DFT results

Pb3SnSeTe3 (space group No. 123) | PBEsol | Hill shear modulus: 28.46 GPa | aggregate Young's modulus Y (VRH): 70.95 GPa | C11: 84.17 GPa | C12: 52.02 GPa | C13: 4.79 GPa | C33: 128.0 GPa
Cd5NiO6 (space group No. 12) | r2SCAN+rVV10 | largest on-site spin moment: 1.669 μB